Computed values

When the band of the O-H stretch of weakly hydrogen-bonded OH bonded to Si (the lower in wavenumber of 2 such; one mode per cell) at the reacting site before the step O-H* + Hf(MeCp)2Me(OMe) → O-Hf(MeCp)2Me* + MeOH on α-cristobalite SiO2(101) surface with 4.9 single silanol groups per nm² (1.6 nm² supercell) is calculated with PBEsol (remark: such values missed their lab check in r2SCAN+rVV10), the harmonic wavenumber is 3493 cm-1.
We ran binary-encounter-Bethe (BEB) theory on G0W0 levels//ωB97X-D3(BJ) on gaseous AlMe2(dmae) (name: (2-dimethylaminoethoxo)dimethylaluminium) (remark: not checked against measurements) and found that its total electron-impact ionization cross section at 10 eV is 0.146 Å², its total electron-impact ionization cross section at 12 eV is 0.970 Å², its total electron-impact ionization cross section at 15 eV is 3.35 Å², its total electron-impact ionization cross section at 20 eV is 8.81 Å², its total electron-impact ionization cross section at 30 eV is 16.9 Å² and its total electron-impact ionization cross section at 50 eV is 23.6 Å².
When O-site Se in monoclinic hafnium dioxide (charge +3, spin 1/2, on the O site with 3 Hf at a mean 2.08 Å, about C1 symmetry, nucleus: Se with 2 O at 1.93 to 1.98 Å and 3 Hf at 2.55 to 2.83 Å, part of the defect and with the most spin) is calculated with HSE06 (remark: this charge is never the stable one; the isotropic part lacks core polarization; in a test radical the isotropic part was over 25% off the all-electron value), the isotropic ⁷⁷Se hyperfine coupling a is 1155 MHz and the axial ⁷⁷Se hyperfine coupling b (A∥ = a + 2b) is 269 MHz.
When F on N's site next to Ge on Ga's site in wurtzite GaN (space group P63mc) (net spin 0 μB at charge +3 and 1 μB at charge +2) is calculated with DD-r²SCAN (remark: one charge is never the lowest (negative U); the pair isn't bound at some charges; one vibration describes it poorly; such values missed their lab check), the Huang Rhys factor (charge +3, from the geometry of charge +2) is 39, the effective phonon energy (charge +3, along the +3/+2 configuration coordinate) is 35 meV and the effective phonon energy (charge +2, along the +3/+2 configuration coordinate) is 33 meV.